Q: What does DFT-PBE give for the (100) surface of Ti2CoNiSi2 (Pmn21) (3.7 Å film)?
A: The surface energy is 2.27 J/m².

Task: estimate the DFT-PBE result for the (100) surface plane of tetragonal titanium platinum nickel germanide Ti₃Pt₂NiGe₃ (I-4m2) (film thickness 6.2 Å).
Answer: surface energy 1.94 J/m²

Task: estimate the PET-OMAD-S (machine-learned potential) result for the (100) surface plane of tetragonal WPt₃ intermetallic (I4/mmm) (film thickness 7.8 Å).
Answer: surface energy 2.52 J/m²

Q: What does PET-MAD-S 1.6 (machine-learned potential) give for the (001) surface plane of titanium nitride TiN (film thickness 12.7 Å)?
A: The surface energy is 1.31 J/m².

Q: What does DFT-PBEsol give for the (010) surface of WCrGe2Si2 (Amm2) (9.1 Å film) (remark: doubtful: it includes the strain energy of another functional's geometry)?
A: The surface energy is 2.08 J/m².

Q: What does PW91 give for the (001) surface plane of anosovite-type Ta₃N₅ (film thickness 10.3 Å) (remark: doubtful: it includes the strain energy of another functional's geometry)?
A: The surface energy is 1.67 J/m².

Q: What does DFT-PBEsol give for the (101) surface plane of tetragonal potassium iron arsenide KFe₂As₂ (I4/mmm) (film thickness 7.1 Å)?
A: The surface energy is 1.04 J/m².

Q: What does revPBE+D3(BJ) give for the (100) surface of MgAg3 (I4/mmm) (4.1 Å film) (remark: doubtful: it includes the strain energy of another functional's geometry)?
A: The surface energy is 1.73 J/m².

Task: estimate the SevenNet-l3i5 (machine-learned potential) result for the (11-20) surface of Cd2Zn3S3Te2 (R3m) (8.2 Å film).
Answer: surface energy 0.14 J/m²

Task: estimate the SCAN result for the (11-20) surface plane of rhombohedral Mg₂PBr (R3m) (film thickness 12.7 Å) (remark: doubtful: it includes the strain energy of another functional's geometry).
Answer: surface energy 0.42 J/m²

Task: estimate the revPBE+D3(BJ) result for the (11-20) surface plane of rhombohedral LaLuCO (R3m) (film thickness 3.6 Å) (remark: doubtful: it includes the strain energy of another functional's geometry).
Answer: surface energy 1.47 J/m²

Q: What does DFT (r2SCAN) give for the (001) surface of NiSbSe (P213) (6.0 Å film) (remark: doubtful: it includes the strain energy of another functional's geometry)?
A: The surface energy is 0.52 J/m².

Q: What does vdW-DF-cx give for the (110) surface of Hf5CN4 (I4/m) (10.2 Å film) (remark: doubtful: it includes the strain energy of another functional's geometry)?
A: The surface energy is 2.63 J/m².

Task: estimate the PET-OMat-S (machine-learned potential) result for the (001) surface plane of orthorhombic GeTe (Pnma) (film thickness 6.4 Å).
Answer: surface energy 0.33 J/m²

Task: estimate the DFT (LDA) result for the (110) surface plane of cubic vanadium cobalt silicide VCoSi (F-43m) (film thickness 7.7 Å) (remark: doubtful: it includes the strain energy of another functional's geometry).
Answer: surface energy 3.05 J/m²

Task: estimate the WC result for the (100) surface plane of orthorhombic titanium palladium silicide TiPdSi₂ (Pmn2₁) (film thickness 7.8 Å) (remark: doubtful: it includes the strain energy of another functional's geometry).
Answer: surface energy 1.36 J/m²

Task: estimate the DFT (r2SCAN) result for the (11-20) surface of Mg2SSe (R3m) (10.3 Å film) (remark: doubtful: it includes the strain energy of another functional's geometry).
Answer: surface energy 0.58 J/m²

Task: estimate the DFT-PBE result for the (100) surface plane of monoclinic AlGaO₃ (film thickness 15.7 Å).
Answer: surface energy 0.61 J/m²

Q: What does WC give for the (001) surface plane of tetragonal TaAg intermetallic (P4/nmm) (film thickness 12.1 Å) (remark: doubtful: it includes the strain energy of another functional's geometry)?
A: The surface energy is 4.08 J/m².

Q: What does PET-MAD-S 1.6 (machine-learned potential) give for the (001) surface of HfTiSi4 (C2/m) (21.7 Å film)?
A: The surface energy is 1.88 J/m².

Task: estimate the DFT-PBEsol result for the (11-20) surface plane of rhombohedral ZnGeN₂ (R3m) (film thickness 9.7 Å) (remark: doubtful: it includes the strain energy of another functional's geometry).
Answer: surface energy 1.30 J/m²

Task: estimate the DFT-PBEsol result for the (110) surface plane of tetragonal MnAuZn₂ intermetallic (P4/mmm) (film thickness 5.9 Å).
Answer: surface energy 1.45 J/m²

Q: What does SevenNet-0+D3(BJ) (machine-learned potential) give for the (11-20) surface plane of O3-NaRhO₂ (film thickness 7.8 Å)?
A: The surface energy is 1.49 J/m².

Q: What does DFT (LDA) give for the (010) surface plane of orthorhombic strontium magnesium fluoride SrMgF₄ (Cmc2₁) (film thickness 14.7 Å) (remark: doubtful: it includes the strain energy of another functional's geometry)?
A: The surface energy is 0.60 J/m².